Simulation summary

Crystal & Case & Functional & Remark & Ground-state O partial charge from intrinsic atomic orbitals [e] \\
\hline
amorphous InGaZnO4 capped with amorphous HfO2 & O atom (bonded to 3 Hf at 2.06 to 2.12 Å; 3.3 Å from the defect's centre; 1.8 Å into the amorphous HfO2 from the interface) at interstitial O (charge -2; 1.1 Å into the amorphous InGaZnO4 from the interface) in a stack & hybrid DFT (HSE06) & one small model of the interface; includes a wider rearrangement of the stack; atoms move off their sites & -0.78 \\
(001)-oriented monoclinic HfO2 on amorphous SiO2 & O atom (bonded to 2 Si at 1.61 to 1.62 Å with an angle of 129°; 4.8 Å from the defect's centre; 6.1 Å into the amorphous SiO2 from the other interface) at interstitial H (charge -1; 5.2 Å into the amorphous SiO2 from the interface) in a stack & hybrid DFT (HSE06) & one small model of the interface & -0.93 \\
nitrided SiO2 on the polar faces of 4H-SiC & O atom (bonded to 2 Si at 1.63 to 1.64 Å with an angle of 127°; 2.4 Å from the defect's centre; 2.3 Å into the amorphous SiO2 from the interface at the C face (000-1) of 4H-SiC) at an O vacancy (charge 0; 1.5 Å into the amorphous SiO2 from the interface at the C face (000-1) of 4H-SiC) in a stack & hybrid DFT (HSE06) & one small model of the interface & -0.91 \\
amorphous InGaZnO4 capped with amorphous SiO2 (model no. 2) & O atom (bonded to 1 Ga at 2.05 Å, 2 Zn at 2.05 to 2.13 Å and 1 In at 2.09 Å; 2.9 Å from the defect's centre; 6.2 Å into the amorphous InGaZnO4 from the interface) at an O vacancy with added F (charge +1; 3.5 Å into the amorphous InGaZnO4 from the interface) in a stack & hybrid DFT (HSE06) & one small model of the interface & -1.03 \\
amorphous In2O3 capped with amorphous HfO2 & O atom (bonded to 4 In at 2.10 to 2.17 Å; 3.0 Å from the defect's centre; 2.4 Å into the amorphous In2O3 from the interface) at an O vacancy with added N (charge -1; at the interface) in a stack & hybrid DFT (HSE06) & one small model of the interface & -0.84 \\
In-terminated InP(001)/Al2O3 heterostructure & O atom (bonded to 2 Al at 1.80 to 1.81 Å and 1 In at 2.25 Å; 2.3 Å from the defect's centre; 1.1 Å into the amorphous Al2O3 from the interface) at an In dangling bond (backed by two P and one O) (charge +1; 0.6 Å into the InP from the interface) in a stack & hybrid DFT (HSE06) & one small model of the interface; the defect has rebonded away from its first site & -0.87 \\
Si4O5N2/Si(001) & O atom (bonded to 2 Si at 1.64 to 1.65 Å with an angle of 153°; 2.5 Å from the defect's centre; 4.4 Å into the amorphous Si4O5N2 from the other interface) at a Si dangling bond (backed by two N and one O) with added OH (charge 0; 4.2 Å into the amorphous Si4O5N2 from the interface) in a stack & hybrid DFT (HSE06) & one small model of the interface & -0.91 \\
orthorhombic Hf0.5Zr0.5O2(100) slab supported on non-crystalline SiO2 & O atom (bonded to 1 Si at 1.61 Å, 1 Zr at 2.17 Å and 1 Hf at 2.49 Å; 2.9 Å from the defect's centre; 0.2 Å into the amorphous SiO2 from the interface) at an O vacancy with added Cl (charge 0; spin moment 1 μB; 0.6 Å into the orthorhombic Hf0.5Zr0.5O2 from the interface) in a stack & hybrid DFT (HSE06) & one small model of the interface; the alloy is an ordered stand-in & -0.88 \\
HfO2/SiO2 dielectric stack on the (001) surface of Si0.75Ge0.25 constrained in plane to the Si lattice constant & added O atom (bonded to 2 Si at 1.59 to 1.73 Å with an angle of 134°; 1.1 Å into the amorphous SiO2 from the Si0.75Ge0.25/SiO2 interface at the channel's upper face) at a Si dangling bond (backed by one Ge, one O and one Si) with added O (charge -1; 0.3 Å into the amorphous SiO2 from the Si0.75Ge0.25/SiO2 interface at the channel's upper face) in a stack & hybrid DFT (HSE06) & one small model of the interface; the alloy is an ordered stand-in & -0.90 \\